## rhombohedral Tl4Rh3 in R-3m
HSEsol results
density of states within about 0.2 eV of the Fermi level: 0.575 states/eV per atom

## MgZrPd2 in Cmmm, +4.5% biaxial strain in the (100) plane
DFT-PBEsol results
density of states within about 0.2 eV of the Fermi level: 0.746 states/eV per atom
energy relative to the unstrained cell: 27.28 meV/atom
mean in-plane stress, positive in tension: 5.231 GPa

## tetragonal AlAgRhTi in I-4m2, on the lattice of TiCoAgAl
DFT-HSE06 results
density of states within about 0.2 eV of the Fermi level: 0.633 states/eV per atom
mean Fermi velocity: 3.369 10⁵ m/s

## 1T-titanium diselenide in P-3m1, -1.5% uniaxial strain along [1-100]
vdW-DF3-opt1 results
density of states within about 0.2 eV of the Fermi level: 0.308 states/eV per atom
mean Fermi velocity: 3.614 10⁵ m/s

## monoclinic Mn2VZrHf2Si4 in Cm, +2.4% uniaxial strain along [010]
DFT-PBEsol results
remark: doubtful: the average over energy may be far from the value at the Fermi level itself, and can even change the other way
density of states within about 0.2 eV of the Fermi level: 0.728 states/eV per atom

## WPt6Zn in P4/mmm
DFT-PBEsol results
density of states within about 0.2 eV of the Fermi level: 0.518 states/eV per atom

## MnNiGe4 in P4/mmm
BEEF-vdW results
density of states within about 0.2 eV of the Fermi level: 0.550 states/eV per atom
spin polarisation near the Fermi level: -16.18 %
largest spin moment on one atom: 2.951 μB

## monoclinic ReHf2S3Se3 in Cm, +1% biaxial strain in the (001) plane
HSE06+D3(BJ) results
density of states within about 0.2 eV of the Fermi level: 0.106 states/eV per atom
energy relative to the unstrained cell: 1.511 meV/atom
mean in-plane stress, positive in tension: 1.173 GPa